{"compound": "Ag2BeSnTe4", "space_group": "I-4", "system": "(112) surface", "method": "DFT (r2SCAN)", "remark": "may be polar", "surface energy per unit area [J/m2]": 0.4}
{"compound": "YAgSn(21-31) surface", "space_group": "P-62m, #189", "method": "DFT (r2SCAN)", "surface energy per unit area [J/m2]": 1.2}
{"compound": "LaNi4Si(1 3 1) surface", "space_group": "Cmmm, #65", "system": "spin-paired calculation", "method": "DFT-LDA", "surface energy per unit area [J/m2]": 1.9}
{"compound": "Mg16S15Cl(2 1 1) surface", "space_group": "I-43m, #217", "method": "DFT (r2SCAN)", "surface energy per unit area [J/m2]": 0.7}
{"compound": "antipovite (Cu5O2(PO4)2)", "system": "(1 1 1) surface plane", "method": "r²SCAN+U", "surface energy per unit area [J/m2]": 0.6}
{"compound": "LaBO3(0 1 1) surface", "space_group": "Pnma, #62", "method": "DFT (r2SCAN)", "surface energy per unit area [J/m2]": 0.9}
{"compound": "L11 PdPt(01-12) surface", "method": "r²SCAN+rVV10", "surface energy per unit area [J/m2]": 2.0}
{"compound": "AgMg2InS4(1 0 0) surface", "space_group": "Pmn2_1, #31", "method": "DFT (r2SCAN)", "surface energy per unit area [J/m2]": 0.6}
{"compound": "ErPaO4", "space_group": "P4/mmm", "system": "(100) surface", "method": "DFT (r2SCAN)", "surface energy per unit area [J/m2]": 1.2}
{"compound": "Rh4GeAs3(1 0 1) surface", "space_group": "Pm, #6", "method": "DFT (r2SCAN)", "surface energy per unit area [J/m2]": 1.2}
{"compound": "CaSnTeO6(0001) surface", "space_group": "P312, #149", "method": "r²SCAN+rVV10", "remark": "may be polar", "surface energy per unit area [J/m2]": 2.3}
{"compound": "Cu2CdSnTe4(1 1 0) surface", "space_group": "I-42m, #121", "method": "r²SCAN+rVV10", "remark": "may be polar", "surface energy per unit area [J/m2]": 0.5}
{"compound": "K6Ti2O7", "space_group": "P21/c", "system": "(11-1) surface", "method": "DFT (r2SCAN)", "surface energy per unit area [J/m2]": 0.5}
{"compound": "SnIr2O6(0 0 1) surface", "space_group": "C2/m, #12", "method": "r²SCAN+rVV10", "surface energy per unit area [J/m2]": 1.4}
{"compound": "MnP-type NiSi(0 1 1) surface", "system": "spin-paired calculation", "method": "DFT (r2SCAN)", "surface energy per unit area [J/m2]": 1.7}
{"compound": "HfZrNiP", "space_group": "P21/m", "system": "(111) surface, no spin", "method": "DFT (r2SCAN)", "surface energy per unit area [J/m2]": 1.8}
{"compound": "Na8Tl7Ni8InF48(10-10) surface", "space_group": "P312, #149", "method": "DFT (r2SCAN)", "remark": "may be polar", "surface energy per unit area [J/m2]": 0.8}
{"compound": "Cu2In2SeS3(1 1 0) surface", "space_group": "C2, #5", "method": "r²SCAN+rVV10", "surface energy per unit area [J/m2]": 0.6}
{"compound": "YFeSi2(0 0 1) surface", "space_group": "P2_1/m, #11", "method": "DFT (r2SCAN)", "surface energy per unit area [J/m2]": 1.6}
{"compound": "TiTaSbO6(0 0 1) surface", "space_group": "P-1, #2", "method": "DFT (r2SCAN)", "surface energy per unit area [J/m2]": 0.5}
{"compound": "Ni3PtGe4(0 0 1) surface", "space_group": "P2_1/m, #11", "system": "spin-paired calculation", "method": "DFT (r2SCAN)", "surface energy per unit area [J/m2]": 1.4}
{"compound": "TbPt2Cu3(30-31) surface", "space_group": "P6/mmm, #191", "method": "DFT (r2SCAN)", "surface energy per unit area [J/m2]": 1.7}
{"compound": "delta-Ni5Ga3(0 1 0) surface", "system": "spin-paired calculation", "method": "DFT (r2SCAN)", "surface energy per unit area [J/m2]": 1.9}
{"compound": "Nd3CuGe3(2 0 -1) surface", "space_group": "C2/m, #12", "method": "DFT (r2SCAN)", "surface energy per unit area [J/m2]": 0.8}
{"compound": "Co3Sn7(1 0 0) surface", "space_group": "Im-3m, #229", "system": "spin-paired calculation", "method": "DFT (r2SCAN)", "surface energy per unit area [J/m2]": 0.5}
{"compound": "LaGeSbO6(10-10) surface", "space_group": "P312, #149", "method": "r²SCAN+rVV10", "remark": "may be polar", "surface energy per unit area [J/m2]": 1.6}
{"compound": "Pd3Au13(3 1 1) surface", "space_group": "C2/m, #12", "method": "DFT (r2SCAN)", "surface energy per unit area [J/m2]": 1.0}
{"compound": "HfSnO4(1 0 0) surface", "space_group": "Cmmm, #65", "method": "DFT (r2SCAN)", "surface energy per unit area [J/m2]": 1.2}
{"compound": "TlAg15Ga16Se24S8(0 1 0) surface", "space_group": "P1, #1", "method": "DFT (r2SCAN)", "surface energy per unit area [J/m2]": 0.5}
{"compound": "CuGa2AsTe2(1 0 0) surface", "space_group": "I-4m2, #119", "method": "DFT (r2SCAN)", "surface energy per unit area [J/m2]": 0.5}
{"compound": "Hf3ZrN(1 0 0) surface", "space_group": "Cm, #8", "method": "r²SCAN+rVV10", "surface energy per unit area [J/m2]": 2.4}
{"compound": "Cu2VO3(PO4)", "space_group": "Cc, #9", "system": "(1 1 -1) surface plane", "method": "r²SCAN+U+rVV10", "surface energy per unit area [J/m2]": 0.7}